DFT results

o-hafnium oxide (#29), F substituting for O paired with Y substituting for Hf (F_O–Y_Hf), net charge +1, electron spin 1/2, host O site with 3 bonds to Hf averaging 2.10 Å, symmetry close to C1 | r2SCAN on HSE06 geometries (remark: the electron may be partly the host's own) | total spin population on the F atoms: 0.00 electrons | total spin population on the Hf atoms: -0.04 electrons | total spin population on the O atoms: 1.04 electrons | total spin population on the Y atoms: 0.00 electrons
zircon-type hafnium silicate, F substituting for O paired with the H interstitial (F_O–H_i), defect charge +1, electron spin 1/2, point symmetry ~C1 | r2SCAN on HSE06 geometries (remark: this charge is never the stable one) | total spin population on the F atoms: 0.06 electrons | total spin population on the H atoms: 0.62 electrons | total spin population on the Hf atoms: 0.01 electrons | total spin population on the O atoms: 0.30 electrons | total spin population on the Si atoms: 0.01 electrons